Computed values

compound, space group, method, elastic tensor component C44 [GPa], VRH Poisson's ratio, polycrystalline longitudinal sound velocity [km/s], vt (polycrystal) [km/s], Debye temperature from elastic wave velocities [K]
TiSi2C3, "I-4m2, #119", PET-OMAD-S (machine-learned potential), 54.37, 0.325, 9.231, 4.700, 700.5